formula  symmetry  system  method  mean ε_trans [%]
calcium nitride hydride  #164  uniaxial [0001] strain of -2%  GGA-PBEsol  0.045